Relaxed structures from a DFT study of a Si vacancy near the interface of Si4O5N2 on Si(001)

They can include metastable forms and reference structures, such as a clean host or a free molecule. Learned potentials proposed many of the starting structures, and made any amorphous part.

A periodic cell (H6N22O54Si153, charge -4), relaxed in HSE06:
235
Lattice="11.5491 0 0 0 11.5491 0 -0.5436 -0.5228 28.8671" pbc="T T T"
O 10.913 7.282 0.159
O 0.404 11.338 0.318
O 3.299 11.3 0.343
Si 9.301 3.816 0.588
O 5.151 6.025 0.622
Si 10.313 11.411 0.551
Si 2.199 3.559 0.693
Si 4.572 7.532 0.695
Si 4.938 11.245 0.672
Si 5.18 3.287 0.862
Si 9.483 7.44 1.035
Si 2.278 7.576 1.084
Si 1.848 11.341 1.161
Si 9.572 1.782 1.84
O 5.595 8.087 1.824
Si 9.565 9.571 2.012
Si 5.468 5.236 2.079
Si 1.803 5.507 2.08
Si 5.482 1.456 2.165
Si 9.386 5.495 2.248
Si 1.847 1.82 2.267
Si 5.543 9.659 2.334
Si 1.822 9.421 2.433
Si 7.596 1.704 3.29
Si 11.357 1.849 3.448
Si 7.624 9.641 3.442
Si 11.405 5.544 3.475
Si 7.399 5.587 3.457
Si 3.658 5.549 3.561
Si 11.345 9.444 3.575
Si 3.699 1.704 3.684
Si 3.7 9.544 3.79
Si 7.496 3.625 4.774
Si 7.493 7.594 4.759
Si 11.384 11.444 4.834
Si 7.577 -0.076 4.869
Si 11.397 3.687 4.911
Si 3.706 7.497 4.941
Si 11.378 7.483 4.873
Si 3.71 3.669 4.968
Si 3.649 11.425 5.111
Si 9.42 3.696 6.201
Si 9.416 7.52 6.177
Si 9.487 11.425 6.229
Si 1.764 3.693 6.308
Si 5.655 3.672 6.272
Si 1.749 7.525 6.268
Si 5.646 7.538 6.26
Si 1.675 11.37 6.322
Si 5.66 11.369 6.298
Si 5.61 1.743 7.624
Si 1.75 1.751 7.635
Si 9.459 1.782 7.603
Si 5.582 5.609 7.632
Si 9.428 5.624 7.592
Si 9.465 9.463 7.56
Si 1.845 5.629 7.679
Si 1.848 9.44 7.655
Si 5.532 9.442 7.664
Si -0.157 5.656 8.948
Si -0.138 9.44 8.916
Si 7.527 9.448 8.921
Si 3.68 1.695 8.986
Si -0.167 1.767 8.978
Si 7.53 1.751 8.966
Si 7.515 5.659 8.971
Si 3.729 5.904 9.132
Si 3.697 9.053 9.181
Si 3.683 3.725 10.18
Si 3.671 11.229 10.225
Si 7.511 -0.187 10.321
Si -0.155 3.702 10.296
Si 7.506 3.692 10.279
Si -0.151 11.359 10.314
Si -0.076 7.582 10.35
Si 7.426 7.588 10.355
Si 5.194 7.738 11.296
Si 2.065 7.567 11.445
Si 1.807 3.688 11.623
Si 5.558 3.715 11.608
Si 9.438 3.653 11.602
Si 9.46 7.608 11.573
Si 1.802 -0.207 11.675
Si 5.54 -0.192 11.656
Si 9.459 -0.169 11.666
Si 5.471 5.821 12.688
Si 9.468 5.635 12.819
Si 1.746 5.682 12.873
Si 1.753 1.753 13.011
Si 5.561 1.76 12.97
Si 9.441 1.759 13.03
Si 1.81 9.377 13.005
Si 5.616 9.425 13.013
Si 9.442 9.476 13.057
Si 7.443 5.805 13.929
Si -0.2 5.447 14.196
Si 3.686 5.683 14.232
Si -0.133 9.422 14.349
Si -0.177 1.714 14.405
Si 7.471 1.734 14.353
Si 3.675 1.815 14.4
Si 3.723 9.457 14.453
Si 7.522 9.63 14.466
Si 7.311 3.894 15.218
Si -0.124 7.369 15.489
Si 7.523 7.545 15.526
Si 3.608 3.824 15.688
Si -0.203 -0.234 15.778
Si 3.734 -0.113 15.767
Si -0.275 3.627 15.784
Si 3.739 7.478 15.809
Si 7.623 -0.017 16.023
Si 9.057 3.878 16.686
Si 5.612 4.457 16.749
Si 9.479 7.082 16.716
Si 5.779 6.803 16.895
Si 1.7 6.878 16.869
Si 1.743 0.195 16.971
H 1.734 1.694 17.027
Si 1.7 4.377 17.006
Si 5.572 -0.033 17.265
Si 9.665 -0.009 17.446
N 9.281 5.434 17.395
O 8.286 2.783 17.737
O 1.402 7.819 18.214
O 5.358 10.139 18.213
O 6.02 3.957 18.315
N 5.637 1.352 18.41
N 9.742 7.649 18.381
O 1.972 3.737 18.528
O 6.289 6.988 18.475
O 9.48 10.266 18.459
O 10.22 1.13 18.552
Si 6.888 2.611 18.553
Si 9.685 6.028 18.911
Si 1.837 -0.037 19.302
Si 9.384 8.956 19.381
O 11.107 5.472 19.463
Si 4.422 9.965 19.538
N 3.547 -0.085 19.616
O 3.417 8.687 19.58
Si 1.811 8.38 19.652
Si 4.531 1.337 19.757
Si 7.137 7.086 19.84
N 1.042 1.504 19.934
Si 10.87 1.327 20.026
Si 1.913 3.058 19.99
N 7.8 8.687 20.002
N 1.186 9.998 20.02
O 7.4 2.319 20.065
N 8.483 5.952 20.114
N 3.471 2.538 20.556
O 1.351 7.121 20.674
O 10.371 9.04 20.733
O 7.554 -0.292 20.834
Si 0.438 5.725 20.797
O 5.406 9.728 20.807
O 10.63 0.006 20.924
O 10.157 2.492 20.92
H 6.153 6.866 20.908
O 1.316 4.316 20.954
Si 7.008 9.751 21.056
Si -0.091 10.194 21.147
Si 7.035 1.206 21.197
N 5.359 1.182 21.317
Si 9.012 5.668 21.709
Si 3.869 1.616 22.042
N 10.746 5.894 22.027
H 2.893 0.525 22.074
O 8.644 4.174 22.211
Si 9.243 2.68 22.26
O 7.965 1.69 22.432
O 8.085 6.69 22.566
O 7.295 9.262 22.593
O 0.553 10.352 22.651
Si 7.214 7.816 23.314
O 5.627 7.428 23.38
O 3.954 2.033 23.625
O 10.124 2.44 23.589
H 1.277 4.784 23.706
Si 10.945 6.172 23.715
O 10.786 7.755 24.08
Si 1.002 10.884 24.139
H 7.073 4.39 24.348
N 0.839 5.463 24.311
O 3.228 8.077 24.349
O 2.498 -0.049 24.361
O 9.633 5.552 24.458
O 0.031 0.54 24.593
Si 4.71 7.509 24.711
Si 3.584 1.045 24.905
N 7.813 7.758 24.92
Si 10.475 1.655 24.953
N 0.879 9.482 25.116
N 7.109 4.959 25.179
Si 8.375 6.103 25.324
O 4.899 0.255 25.424
O 4.614 6.024 25.387
Si 10.906 8.754 25.357
Si 2.192 8.493 25.549
O 9.783 9.903 25.469
O 9.213 0.9 25.629
N 5.364 8.618 25.844
O 11.016 2.755 25.992
Si 1.336 5.537 25.967
N 7.262 10.553 26.049
O 3.046 1.969 26.116
Si 7.044 8.831 26.052
Si 5.741 5.142 26.193
O 1.804 7.066 26.209
Si 8.895 11.003 26.291
O 2.472 4.465 26.382
Si 5.904 -0.091 26.677
O 10.903 7.9 26.719
O 2.951 9.371 26.654
N 5.096 3.678 26.811
N 8.872 6.177 26.939
Si 3.402 3.292 27.033
N -0.01 5.241 26.997
Si 4.436 9.092 27.207
O 6.445 1.298 27.305
Si -0.4 3.6 27.366
O 6.311 6.035 27.428
Si 10.461 6.505 27.434
O 7.451 8.376 27.557
N 5.081 10.528 27.899
O 9.229 10.993 27.869
Si 6.062 2.749 27.967
Si 7.641 6.797 27.973
O 0.722 2.847 28.226
O 4.336 7.866 28.227
O 9.865 3.582 28.301
O 7.433 3.417 28.481
H 1.23 7.267 28.581
N 3.185 2.991 28.733

A periodic cell (H6N22O54Si153, charge +1, net moment 1 μB), relaxed in HSE06:
235
Lattice="11.5491 0 0 0 11.5491 0 -0.5436 -0.5228 28.8671" pbc="T T T"
O 10.937 7.262 0.163
O 0.418 11.328 0.336
O 3.324 11.297 0.359
Si 10.328 11.397 0.532
Si 9.333 3.807 0.594
O 5.168 6.013 0.621
Si 4.965 11.23 0.635
Si 2.211 3.546 0.667
Si 4.597 7.524 0.681
Si 5.187 3.267 0.834
Si 9.501 7.427 1.001
Si 2.298 7.565 1.043
Si 1.868 11.327 1.147
Si 9.615 1.756 1.873
O 5.572 8.052 1.875
Si 9.591 9.552 1.986
Si 5.504 1.438 2.148
Si 5.49 5.214 2.051
Si 1.826 5.505 2.051
Si 9.419 5.5 2.244
Si 1.874 1.806 2.252
Si 5.56 9.645 2.303
Si 1.845 9.399 2.405
Si 7.606 1.683 3.286
Si 7.42 5.578 3.424
Si 7.647 9.627 3.4
Si 11.423 1.8 3.479
Si 3.677 5.543 3.527
Si 11.444 5.539 3.457
Si 11.373 9.427 3.546
Si 3.724 1.684 3.657
Si 3.717 9.547 3.759
Si 7.529 3.623 4.739
Si 7.536 7.587 4.71
Si 11.4 7.48 4.848
Si 7.617 11.443 4.845
Si 3.722 3.661 4.921
Si 11.4 3.68 4.883
Si 3.734 7.493 4.891
Si 11.456 11.377 4.87
Si 3.677 11.412 5.093
Si 9.441 7.52 6.147
Si 5.66 3.616 6.214
Si 9.433 3.68 6.179
Si 1.792 7.521 6.225
Si 5.676 7.554 6.19
Si 9.525 11.426 6.203
Si 1.781 3.607 6.25
Si 5.687 11.375 6.258
Si 1.774 11.296 6.393
Si 5.707 5.614 7.529
Si 9.421 5.617 7.541
Si 9.538 9.47 7.506
Si 1.737 1.719 7.643
Si 5.648 1.73 7.61
Si 9.472 1.775 7.579
Si 1.69 5.607 7.571
Si 5.686 9.436 7.62
Si 1.912 9.317 7.77
Si 3.694 5.268 8.683
Si 3.694 1.653 8.915
Si -0.122 9.464 8.931
Si 7.641 9.505 8.896
Si 7.556 1.757 8.952
Si 11.369 1.756 8.975
Si 7.55 5.636 8.969
Si 11.326 5.612 8.954
Si 3.937 9.227 9.228
Si -0.161 -0.176 10.33
Si 7.542 -0.154 10.325
Si 3.664 3.584 10.298
Si 7.511 3.685 10.272
Si 11.35 3.677 10.301
Si 7.481 7.619 10.257
Si 11.322 7.578 10.283
Si 3.699 11.315 10.341
Si 5.354 7.884 11.29
Si 1.73 3.656 11.646
Si 5.587 3.748 11.619
Si 9.413 3.658 11.624
Si 9.4 7.622 11.636
Si 1.771 -0.174 11.699
Si 5.591 -0.08 11.684
Si 9.461 -0.14 11.69
Si 1.618 7.556 11.718
Si 5.371 5.869 12.643
Si 9.409 5.636 12.836
Si 5.553 1.835 13.027
Si 1.696 5.59 12.967
Si 5.563 9.559 13.047
Si 1.731 1.758 13.065
Si 9.423 1.78 13.057
Si 1.774 9.471 13.09
Si 9.418 9.51 13.072
Si 7.372 5.879 13.913
Si 11.264 5.457 14.247
Si 3.654 5.723 14.261
Si -0.207 1.728 14.437
Si 3.657 1.843 14.432
Si 7.462 1.785 14.383
Si -0.192 9.437 14.404
Si 3.691 9.479 14.507
Si 7.509 9.646 14.48
Si 7.255 3.959 15.21
Si -0.156 7.381 15.519
Si 7.484 7.569 15.546
Si 3.584 3.854 15.706
Si -0.216 -0.21 15.807
Si 3.708 -0.08 15.795
Si 11.239 3.638 15.818
Si 3.712 7.496 15.851
Si 7.581 0.02 16.031
Si 9.009 3.915 16.686
Si 5.583 4.487 16.775
Si 9.444 7.1 16.75
Si 5.758 6.83 16.938
Si 1.663 6.9 16.907
Si 1.723 0.206 17.005
H 1.707 1.706 16.982
Si 1.67 4.398 17.04
Si 5.543 -0.018 17.295
N 9.257 5.454 17.396
Si 9.646 -0.008 17.472
O 8.231 2.779 17.661
O 1.371 7.864 18.206
O 5.34 10.14 18.194
O 6.008 3.97 18.305
N 5.605 1.374 18.389
N 9.719 7.662 18.381
O 9.431 10.257 18.434
O 10.193 1.144 18.534
O 1.966 3.723 18.512
O 6.285 7.004 18.483
Si 6.865 2.612 18.551
Si 9.674 6.038 18.931
Si 1.827 -0.03 19.343
O 11.11 5.492 19.439
Si 9.357 8.963 19.403
O 3.405 8.692 19.544
Si 4.411 9.968 19.541
N 3.54 -0.078 19.59
Si 1.8 8.396 19.666
Si 4.513 1.351 19.766
N 1.024 1.509 19.917
Si 7.124 7.086 19.876
Si 10.85 1.336 20.03
O 7.41 2.306 20.033
Si 1.902 3.061 20
N 7.78 8.688 20.014
N 1.177 10.011 20.027
N 8.472 5.951 20.117
N 3.457 2.544 20.552
O 1.347 7.127 20.654
O 10.365 9.046 20.722
O 7.542 -0.29 20.818
Si 0.43 5.733 20.795
O 5.393 9.734 20.8
O 10.609 0.004 20.899
O 10.143 2.503 20.907
O 1.304 4.322 20.93
H 6.12 6.851 20.916
Si 6.993 9.76 21.075
Si 7.036 1.209 21.194
Si -0.105 10.202 21.163
N 5.356 1.2 21.299
Si 9.011 5.67 21.723
N 10.747 5.899 22.02
H 2.9 0.533 22.067
Si 3.873 1.628 22.053
O 8.637 4.178 22.211
Si 9.242 2.687 22.266
O 7.962 1.696 22.42
O 8.089 6.71 22.552
O 7.285 9.274 22.605
O 0.543 10.36 22.653
Si 7.218 7.822 23.322
O 5.637 7.42 23.381
O 3.965 2.036 23.631
O 10.132 2.435 23.582
H 1.257 4.736 23.72
Si 10.959 6.169 23.715
O 10.802 7.747 24.092
Si 1.012 10.882 24.145
N 0.851 5.451 24.306
O 2.513 -0.057 24.355
H 7.077 4.382 24.351
O 9.64 5.543 24.444
O 3.239 8.077 24.354
O 0.044 0.539 24.596
Si 4.717 7.502 24.707
Si 3.595 1.035 24.901
Si 10.487 1.652 24.945
N 7.829 7.752 24.924
N 0.893 9.48 25.12
N 7.122 4.951 25.184
Si 8.389 6.094 25.314
O 4.916 0.253 25.423
O 4.622 6.024 25.402
Si 10.922 8.751 25.363
O 9.799 9.9 25.486
O 9.227 0.907 25.639
Si 2.202 8.486 25.55
N 5.383 8.612 25.843
O 11.034 2.753 25.985
Si 1.35 5.53 25.958
O 3.063 1.953 26.124
Si 7.064 8.828 26.05
N 7.281 10.548 26.053
Si 5.754 5.141 26.188
O 1.81 7.057 26.212
Si 8.91 11.007 26.283
O 2.483 4.457 26.395
Si 5.928 -0.09 26.659
O 10.917 7.902 26.735
O 2.958 9.346 26.678
N 5.115 3.673 26.822
N 8.888 6.164 26.937
Si 3.419 3.283 27.012
N 0.009 5.231 27.006
Si 4.456 9.088 27.191
O 6.476 1.289 27.312
Si -0.394 3.594 27.351
O 6.321 6.015 27.447
Si 10.479 6.498 27.422
O 7.464 8.372 27.565
Si 7.652 6.791 27.948
N 5.098 10.53 27.893
O 9.232 11.008 27.88
Si 6.082 2.736 27.951
O 0.703 2.829 28.247
O 9.869 3.559 28.299
O 4.393 7.894 28.264
O 7.427 3.385 28.569
H 1.233 7.27 28.555
N 3.192 2.976 28.731

A periodic cell (H6N22O54Si153, charge +2), relaxed in HSE06:
235
Lattice="11.5491 0 0 0 11.5491 0 -0.5436 -0.5228 28.8671" pbc="T T T"
O 10.934 7.262 0.166
O 0.414 11.326 0.335
O 3.322 11.3 0.361
Si 10.324 11.398 0.524
Si 9.326 3.811 0.591
O 5.169 6.013 0.621
Si 4.963 11.23 0.629
Si 2.209 3.545 0.66
Si 4.594 7.523 0.679
Si 5.189 3.267 0.829
Si 9.495 7.426 0.997
Si 2.293 7.564 1.035
Si 1.864 11.327 1.141
Si 9.608 1.757 1.866
O 5.558 8.048 1.886
Si 5.487 5.213 2.048
Si 1.82 5.504 2.042
Si 9.584 9.553 1.977
Si 5.502 1.437 2.144
Si 1.868 1.807 2.247
Si 9.411 5.5 2.242
Si 5.554 9.645 2.298
Si 1.839 9.397 2.397
Si 7.601 1.682 3.28
Si 11.437 5.54 3.448
Si 7.413 5.579 3.422
Si 7.642 9.627 3.393
Si 11.415 1.805 3.469
Si 3.67 5.542 3.519
Si 11.365 9.43 3.535
Si 3.72 1.685 3.647
Si 3.71 9.549 3.752
Si 7.528 3.621 4.73
Si 7.53 7.589 4.703
Si 11.39 7.482 4.835
Si 7.608 11.442 4.84
Si 3.72 3.66 4.912
Si 11.395 3.684 4.877
Si 3.727 7.493 4.88
Si 11.439 11.382 4.856
Si 3.668 11.414 5.085
Si 9.434 7.522 6.14
Si 1.78 3.608 6.24
Si 5.659 3.608 6.201
Si 9.429 3.681 6.173
Si 1.782 7.522 6.208
Si 5.668 7.548 6.179
Si 9.514 11.428 6.198
Si 5.675 11.374 6.251
Si 1.756 11.313 6.372
Si 5.71 5.606 7.512
Si 9.416 5.62 7.533
Si 9.515 9.471 7.5
Si 1.732 1.724 7.638
Si 5.645 1.727 7.605
Si 9.464 1.777 7.575
Si 1.694 5.612 7.56
Si 5.674 9.428 7.608
Si 1.879 9.332 7.735
Si 3.7 5.263 8.664
Si 3.691 1.662 8.908
Si 7.551 1.756 8.95
Si 11.328 5.595 8.94
Si -0.139 9.491 8.921
Si 7.62 9.51 8.897
Si 11.363 1.761 8.966
Si 7.545 5.628 8.963
Si 3.888 9.271 9.18
Si 7.475 7.614 10.243
Si 11.304 7.58 10.239
Si -0.176 -0.163 10.332
Si 7.532 -0.152 10.327
Si 3.672 3.592 10.293
Si 7.509 3.682 10.271
Si 11.341 3.675 10.302
Si 3.696 11.325 10.343
Si 5.377 7.856 11.357
Si 1.73 3.651 11.629
Si 5.59 3.738 11.623
Si 9.408 3.653 11.625
Si 1.761 -0.147 11.688
Si 5.586 -0.084 11.69
Si 9.451 -0.133 11.693
Si 9.386 7.624 11.656
Si 1.396 7.581 11.893
Si 5.393 5.843 12.675
Si 9.414 5.63 12.836
Si 5.554 1.831 13.034
Si 1.733 5.56 12.988
Si 1.734 1.77 13.075
Si 9.421 1.782 13.065
Si 1.788 9.53 13.125
Si 9.409 9.52 13.078
Si 5.565 9.563 13.066
Si 7.389 5.877 13.939
Si 11.262 5.48 14.255
Si 3.678 5.727 14.292
Si -0.206 1.735 14.439
Si 3.661 1.847 14.441
Si 7.462 1.783 14.392
Si -0.213 9.439 14.424
Si 3.706 9.484 14.541
Si 7.508 9.653 14.502
Si 7.261 3.954 15.223
Si -0.154 7.389 15.541
Si 7.487 7.574 15.56
Si 3.587 3.852 15.726
Si -0.209 -0.196 15.816
Si 3.709 -0.067 15.815
Si -0.298 3.642 15.825
Si 3.716 7.5 15.877
Si 7.583 0.026 16.046
Si 9.012 3.919 16.7
Si 5.59 4.487 16.789
Si 9.442 7.102 16.77
Si 1.664 6.904 16.931
Si 1.725 0.21 17.025
H 1.7 1.71 16.983
Si 5.765 6.83 16.956
Si 1.676 4.402 17.057
Si 5.547 -0.014 17.313
N 9.26 5.456 17.405
Si 9.646 -0.008 17.486
O 8.239 2.779 17.668
O 1.367 7.874 18.217
O 5.343 10.14 18.198
O 6.02 3.973 18.313
N 5.609 1.381 18.396
N 9.722 7.664 18.392
O 9.43 10.253 18.435
O 10.205 1.145 18.534
O 1.965 3.72 18.52
O 6.292 7.004 18.494
Si 6.874 2.613 18.564
Si 9.678 6.039 18.946
Si 1.831 -0.027 19.366
O 11.118 5.496 19.443
Si 9.358 8.965 19.417
O 3.407 8.695 19.544
N 3.546 -0.074 19.593
Si 4.414 9.97 19.551
Si 1.803 8.401 19.682
Si 4.517 1.356 19.778
N 1.028 1.511 19.927
Si 7.128 7.085 19.894
Si 10.853 1.339 20.038
O 7.42 2.303 20.041
Si 1.905 3.063 20.015
N 7.781 8.689 20.023
N 1.181 10.015 20.042
N 8.475 5.95 20.125
N 3.461 2.547 20.559
O 1.351 7.129 20.661
O 10.369 9.048 20.729
O 7.544 -0.29 20.82
Si 0.432 5.736 20.806
O 5.395 9.735 20.807
O 10.605 0.003 20.896
O 10.144 2.508 20.908
O 1.307 4.325 20.936
H 6.117 6.85 20.926
Si 6.995 9.762 21.087
Si 7.043 1.209 21.206
Si -0.105 10.206 21.176
N 5.363 1.206 21.306
Si 9.013 5.67 21.735
N 10.749 5.901 22.024
H 2.909 0.534 22.07
Si 3.879 1.631 22.065
O 8.639 4.177 22.215
Si 9.247 2.689 22.273
O 7.971 1.694 22.429
O 8.087 6.715 22.55
O 7.288 9.277 22.613
O 0.537 10.368 22.662
Si 7.218 7.823 23.328
O 5.637 7.423 23.381
O 3.967 2.039 23.64
O 10.145 2.437 23.58
H 1.24 4.717 23.735
Si 10.961 6.171 23.722
O 10.805 7.748 24.095
Si 1.011 10.886 24.157
N 0.853 5.452 24.309
O 2.513 -0.055 24.355
H 7.079 4.378 24.351
O 9.639 5.544 24.441
O 3.237 8.079 24.355
O 0.045 0.542 24.611
Si 4.714 7.502 24.706
Si 3.593 1.034 24.907
Si 10.485 1.654 24.949
N 7.83 7.749 24.928
N 0.893 9.482 25.127
N 7.121 4.948 25.183
Si 8.388 6.091 25.315
O 4.915 0.253 25.425
O 4.619 6.022 25.398
Si 10.922 8.752 25.367
O 9.798 9.901 25.485
O 9.22 0.908 25.631
Si 2.202 8.486 25.552
N 5.383 8.609 25.844
O 11.019 2.759 25.99
Si 1.351 5.532 25.961
O 3.058 1.951 26.128
Si 7.063 8.826 26.052
N 7.279 10.546 26.052
Si 5.751 5.141 26.184
O 1.809 7.059 26.216
Si 8.908 11.008 26.276
O 2.482 4.458 26.399
Si 5.93 -0.091 26.658
O 10.912 7.904 26.74
O 2.958 9.345 26.683
N 5.114 3.672 26.819
N 8.887 6.16 26.939
Si 3.417 3.283 27.011
N 0.01 5.234 27.011
Si 4.457 9.087 27.19
O 6.479 1.287 27.314
Si -0.395 3.597 27.353
O 6.316 6.014 27.444
Si 10.477 6.499 27.424
O 7.463 8.371 27.567
Si 6.083 2.736 27.943
Si 7.648 6.788 27.944
N 5.099 10.53 27.893
O 9.228 11.013 27.876
O 0.707 2.825 28.24
O 9.879 3.567 28.317
O 4.397 7.899 28.271
H 1.226 7.273 28.548
O 7.428 3.391 28.558
N 3.193 2.976 28.733
